Li2SnGeSe2S2 [Fmm2] by DFT (PBEsol) -> effective mass of electrons 0.27 m_0
Pb2SeBr2 [R-3m] by rVV10 -> average volume per atom 33 Å3/atom
Mg2Si2PSbAs2 [C2], +3% biaxial strain in the (001) plane by MACE-MPA-0 (machine-learned potential) -> elastic strain energy 13.04 meV atom⁻¹, average in-plane stress (tensile positive) 2.760 GPa
Rb2AgF5 [P4/mmm] by DFT (r2SCAN) (remark: without LO-TO splitting) -> ω_max(Γ) 507 cm-1